DFT results

When orthorhombic ZnSeO3 (space group No. 62) is calculated with PBE, the net magnetic moment μ is 0.0 μB/atom.

When Ce2CrN3 (space group Immm) is calculated with PBE, the net magnetic moment μ is 0.0 μB/atom.

When K4P2O7 (space group C2) is calculated with r2SCAN, the net magnetic moment μ is 0.0 μB/atom.

When tetragonal Li2BaF4 (space group No. 122) is calculated with r2SCAN, the net magnetic moment μ is 0.0 μB/atom.

We ran r2SCAN on SrIr2Ge2 (space group P4/nmm) and found that its net magnetic moment μ is 0.0 μB/atom.

When monoclinic Rh4Pt2Hg7Pb5 (space group No. 8) is calculated with r2SCAN+rVV10, the net magnetic moment μ is 0.0 μB/atom.

When monoclinic Li3Co2(PO4)(P2O7) (space group No. 5) is calculated with r2SCAN+U, the net magnetic moment μ is 0.0 μB/atom.

When tetragonal BaSrH2Cl2 (space group No. 129) is calculated with HSE06, the net magnetic moment μ is 0.0 μB/atom.

We ran PBE on tetragonal CsAsF6 (space group No. 131) and found that its net magnetic moment μ is 0.0 μB/atom.

We ran r2SCAN on tetragonal CsSc2F7 (space group No. 123) and found that its net magnetic moment μ is 0.0 μB/atom.

We ran HSE06 on stannite Cu2ZnGeS4 (space group I-42m) and found that its net magnetic moment μ is 0.0 μB/atom.

We ran r2SCAN on LiGaI3 (space group P21/m) and found that its net magnetic moment μ is 0.0 μB/atom.

We ran r2SCAN on orthorhombic MgNiGe (space group No. 62) and found that its net magnetic moment μ is 0.0 μB/atom.

When scheelite-type GdVO4 is calculated with r2SCAN+U, the net magnetic moment μ is 0.0 μB/atom.

When tetragonal Tl2Ag3ScSe4 (space group No. 134) is calculated with r2SCAN+rVV10, the net magnetic moment μ is 0.0 μB/atom.

We ran r2SCAN+rVV10 on orthorhombic K2CdCl4 (space group No. 65) and found that its net magnetic moment μ is 0.0 μB/atom.